First-principles data

When trigonal In$_2$Al$_4$As$_5$Sb (P3m1) ((0001) biaxial strain, ε = +0.5%) is calculated with r2SCAN0, the theoretical smallest direct gap is 2.082 eV.